Simulation summary

Zr2SiN (space group P6_3/mmc)
functional: r2SCAN
ΔHf: -1.24 eV/atom

Ti4MoC4N (space group R-3m)
functional: r2SCAN+rVV10
ΔHf: -1.04 eV/atom

orthorhombic lanthanum indate (space group Pnma)
functional: HSE06
ΔHf: -2.60 eV/atom

BaAgIn2Sn (space group I4mm)
functional: r2SCAN
ΔHf: -0.50 eV/atom

Ni7Cu5 (space group Pmm2)
functional: r2SCAN
ΔHf: 0.04 eV/atom

Bi2OS2 (space group P4/nmm)
functional: HSE06+D3
ΔHf: -0.71 eV/atom

bismuth selenite (space group P2_1/c)
functional: r2SCAN
ΔHf: -1.05 eV/atom
experiment: Bi2(SeO3)3 (phase not stated): formation enthalpy = -1401.8 kJ/mol, or -1.0378 eV/atom (298.15 K, solution calorimetry)

LaMnSbO6 (space group P312)
functional: r2SCAN+U
ΔHf: -2.44 eV/atom

ordered Cu2Sn0.5Ge0.5 (space group Cmcm)
functional: r2SCAN
ΔHf: 0.03 eV/atom

CaSn2O3 (space group Pnma)
functional: r2SCAN
ΔHf: -1.99 eV/atom

La2OSe2 (space group P2_1/c)
functional: r2SCAN+rVV10
ΔHf: -2.90 eV/atom

Fe3Ga2(PO4)4 (space group P-1)
functional: r2SCAN+U
ΔHf: -2.25 eV/atom

Zr2Ni2In (space group P4/mbm)
functional: r2SCAN
ΔHf: -0.55 eV/atom

Ca3Ag3SiP2 (space group P-62m)
functional: r2SCAN
ΔHf: -0.74 eV/atom

NdMg5Bi4 (space group P-3m1)
functional: r2SCAN
ΔHf: -0.46 eV/atom

PrLuO3 (space group Pnma)
functional: r2SCAN
ΔHf: -3.71 eV/atom

Ho2HgPb3 (space group Cmmm)
functional: r2SCAN
ΔHf: -0.49 eV/atom

K2NaGaAs2 (space group Ibam)
functional: r2SCAN+rVV10
ΔHf: -0.65 eV/atom

ordered Ge0.1875Si0.8125 (space group P1)
functional: r2SCAN
ΔHf: 0.01 eV/atom

Hf3InO (space group Cmcm)
functional: r2SCAN
ΔHf: -1.18 eV/atom

K2PdF5 (space group P4/mmm)
functional: r2SCAN
ΔHf: -2.33 eV/atom

ordered MoAs1.5P0.5 (space group Cm)
functional: r2SCAN
ΔHf: -0.33 eV/atom

Sr3Ag (space group Cmcm)
functional: r2SCAN
ΔHf: -0.14 eV/atom

CoZnGa2 (space group P4_2/mnm)
functional: r2SCAN
ΔHf: -0.17 eV/atom